Calculated properties

Calculations on Mg3Cd3Se5Te (P3m1) with r2SCAN meta-GGA yield a unit-cell parameter a of 4.332 Å, a c-axis lattice parameter of 21.10 Å, a ρ_calc of 4.516 g/cc and an average nearest-neighbor distance of 2.620 Å. With r2SCAN meta-GGA, we obtain for LiVF6 (C2/m) a unit-cell parameter a of 8.961 Å, a b of 5.349 Å, a c-axis lattice parameter of 5.158 Å, a ρ_calc of 2.821 g/cc, an average nearest-neighbor distance of 1.807 Å and an angle between the a and c axes of the conventional cell of 125.1 °.